CuIr₂Sc₄Mg in R3̄m, No. 166, neutral scandium-site vacancy (V_Sc) (next to 1 Cu, 4 Ir, 3 Mg and 6 Sc), 32 atoms per supercell
functional: DFT-HSE06
DOS near EF (about ±0.4 eV): 0.529 states/eV per atom

ReLiO₃ in R3c, No. 161, neutral lithium antisite on the rhenium site (Li_Re), 40 atoms per supercell
functional: DFT-r2SCAN
DOS near EF (about ±0.4 eV): 0.336 states/eV per atom

SnWS₃Se in Imm2, No. 44
functional: HSE12s
DOS near EF (about ±0.4 eV): 0.228 states/eV per atom

SnPd₅ in R32, No. 155, neutral tin antisite on the palladium site (Sn_Pd) (next to 10 Pd and 2 Sn), 24 atoms per supercell
functional: DFT-HSE06
DOS near EF (about ±0.4 eV): 0.375 states/eV per atom

SnSi₃C₂Ge₂ in P3m1, No. 156
functional: DFT (LDA)
DOS near EF (about ±0.4 eV): 0.133 states/eV per atom

NiPtTi₆Si₈ in Pm, No. 6, neutral titanium-site vacancy (V_Ti) (site 6 of 6), 32 atoms per supercell
functional: DFT-r2SCAN
DOS near EF (about ±0.4 eV): 0.548 states/eV per atom

PtNi₅W₂ in P4̄m2, No. 115, well-separated dopants
functional: DFT-PBEsol
remark: doubtful: the average over energy may be far from the value at the Fermi level itself, and can even change the other way
DOS near EF (about ±0.4 eV): 0.382 states/eV per atom

Al₂LaC₂ in P3̄m1, No. 164, neutral carbon self-interstitial (Cᵢ), 30 atoms per supercell
functional: DFT-PBEsol
DOS near EF (about ±0.4 eV): 0.205 states/eV per atom

AlTi₂Sr₃O₉ in P3̄m1, No. 164
functional: r2SCAN+rVV10
DOS near EF (about ±0.4 eV): 0.367 states/eV per atom

Ni₂RhSc₃SiGe₂ in Amm2, No. 38
functional: DFT-PBEsol
DOS near EF (about ±0.4 eV): 0.526 states/eV per atom
alloy formation enthalpy from the Amm2 parent compounds Sc₃RhNi₂Ge₃ and Sc₃RhNi₂Si₃: -21.87 meV atom⁻¹

Sc₈CAs₃S₃ in R3̄m, No. 166, arsenic-site phosphorus (P_As), substituted fraction x = 1/6
functional: DFT-HSE06
DOS near EF (about ±0.4 eV): 0.412 states/eV per atom

SnSc₄C₂Sb in P6̄m2, No. 187, neutral antimony-site vacancy (V_Sb), 32 atoms per supercell
functional: DFT (LDA)
DOS near EF (about ±0.4 eV): 0.374 states/eV per atom

TiAl3-type Pd3In in I4/mmm, Au substituting for Pd (site 1 of 2), 1 in 24
functional: r2SCAN+rVV10
DOS near EF (about ±0.4 eV): 0.423 states/eV per atom

SnY₈Sb₃Te₄ in R3̄m, No. 166
functional: DFT-r2SCAN
DOS near EF (about ±0.4 eV): 0.348 states/eV per atom

Al₂Cu₄HfSr in P6̄m2, No. 187
functional: DFT-r2SCAN
DOS near EF (about ±0.4 eV): 0.442 states/eV per atom

Mn₅B₃ in Fmmm, No. 69
functional: DFT-r2SCAN
DOS near EF (about ±0.4 eV): 0.466 states/eV per atom
spin polarization around the Fermi energy: 49.35 %
largest single-site spin moment (m_max): 2.020 μ_B

SnZr₄PN₂ in P6̄m2, No. 187, neutral tin-site vacancy (V_Sn), 32 atoms per supercell
functional: DFT-r2SCAN
DOS near EF (about ±0.4 eV): 0.385 states/eV per atom

In₆AsSb₅ in P4mm, No. 99, indium-site lead (Pb_In) (next to 2 In and 8 Sb), substituted fraction x = 1/12
functional: DFT-HSE06
DOS near EF (about ±0.4 eV): 0.269 states/eV per atom

Pt₂YGe in Pnma, No. 62
functional: HISS
DOS near EF (about ±0.4 eV): 0.264 states/eV per atom

Al₃NiRhRu in P4mm, No. 99, aluminum-site cadmium (Cd_Al) (next to 6 Al, 4 Ni and 4 Ru), substituted fraction x = 1/12
functional: DFT-PBEsol
DOS near EF (about ±0.4 eV): 0.365 states/eV per atom

Al₂IrRu₃Ta₂ in P4mm, No. 99, neutral tantalum-site vacancy (V_Ta) (8-fold site), 32 atoms per supercell
functional: DFT-r2SCAN
DOS near EF (about ±0.4 eV): 0.410 states/eV per atom

Ni₄Zr₃Ge₂Si₂ in C2/m, No. 12
functional: BEEF-vdW
DOS near EF (about ±0.4 eV): 0.417 states/eV per atom

Ti₅W₃Si₈ in Pmm2, No. 25
functional: optB88-vdW
DOS near EF (about ±0.4 eV): 0.578 states/eV per atom

Zr₆MgN in P1̄, No. 2, zirconium-site hafnium (Hf_Zr) (14-fold site), substituted fraction x = 1/18
functional: DFT-r2SCAN
DOS near EF (about ±0.4 eV): 0.869 states/eV per atom

Nb5S2 in P-1, neutral Nb vacancy (13-fold site), 28-atom cell
functional: DFT-PBEsol
DOS near EF (about ±0.4 eV): 0.703 states/eV per atom

InPt₇ in Fm3̄m, No. 225, indium-site lead (Pb_In), substituted fraction x = 1/4
functional: HSE12
DOS near EF (about ±0.4 eV): 0.719 states/eV per atom

Hf2Ti2Al3 in Cmmm, neutral Al-on-Hf antisite, 28-atom cell
functional: DFT-r2SCAN
DOS near EF (about ±0.4 eV): 0.593 states/eV per atom

PtCaGeSi₂ in I4mm, No. 107, germanium-site arsenic (As_Ge), substituted fraction x = 1/9
functional: HISS
DOS near EF (about ±0.4 eV): 0.218 states/eV per atom

Ir₃Ti₅ in P6₃/mcm, No. 193
functional: DFT-PBEsol
DOS near EF (about ±0.4 eV): 1.044 states/eV per atom

WN2 in Fm-3m
functional: DFT-r2SCAN
DOS near EF (about ±0.4 eV): 0.597 states/eV per atom

D019 trinickel aluminide, neutral nickel-site vacancy (V_Ni), 24 atoms per supercell
functional: DFT-PBEsol
DOS near EF (about ±0.4 eV): 1.029 states/eV per atom
spin polarization around the Fermi energy: -15.44 %
largest single-site spin moment (m_max): 0.185 μ_B

NbW3SSe7 in Pm
functional: GFN1-xTB (tight binding)
DOS near EF (about ±0.4 eV): 0.392 states/eV per atom